Calculated properties

crystal & symmetry & case & functional & remark & result \\
\hline
orthorhombic HfO$_{2}$ & Pca2$_{1}$ & Sr$_{Hf}$-H$_{i}$, charge 0, spin 1/2, about C1 symmetry, nucleus: Hf with 7 O at 2.01 to 2.27 Å, 3.99 Å from the atom with the most spin & HSE06 & this charge is never the stable one; the electron may be partly the host's own & Voronoi spin population of the atom 0.009 electrons; N$_{p}$↑ − N$_{p}$↓ in the atom's PAW sphere 0.002 electrons; atomic d spin population ρ$_{d}$ (PAW sphere) 0.005 electrons \\
zinc-blende Si$_{0.5}$Ge$_{0.5}$ & - & Cd$_{Si}$, an ordered alloy, charge -1, spin 1/2, about Cs symmetry, nucleus: Cd with 4 Ge at 2.51 to 2.63 Å, part of the defect, 2.63 Å from the atom with the most spin & HSE06 & sensitive to the k-mesh & Voronoi spin population of the atom 0.106 electrons; s contribution to the site's PAW-sphere spin magnetisation -0.003 electrons; N$_{p}$↑ − N$_{p}$↓ in the atom's PAW sphere 0.056 electrons; atomic d spin population ρ$_{d}$ (PAW sphere) 0.013 electrons; atomic f spin population ρ$_{f}$ (PAW sphere) 0.001 electrons \\